DFT results

r²SCAN run on BaYSb (I4/mmm) finished: density of electronic states g(E) within roughly 0.4 eV on either side of the Fermi level = 1.103 states/eV per atom